When the gas-phase silylation NbH3Cp2 + SiH4 → NbH2(SiH3)Cp2 + H2 is calculated with r2SCAN-D4//ωB97X-D3(BJ) (remark: not checked against measurements; a lower saddle may exist), the enthalpy of the singlet transition state relative to the separated reactants at 298 K is 196.7 kJ/mol. We ran r2SCAN-D4//ωB97X-D3(BJ) on the gas-phase reaction Hf(N(CH3)2)3Cp + HOSiH2OSiH2OH → Hf(OSiH2OSiH2OH)(N(CH3)2)2Cp + HN(CH3)2 (path: direct proton transfer from the second OH; second reactant: a molecular model of a pair of neighbouring silanols; surface modeled: silica) (remark: not checked against measurements) and found that its enthalpy of the singlet transition state relative to the separated reactants at 298 K is -57.2 kJ/mol.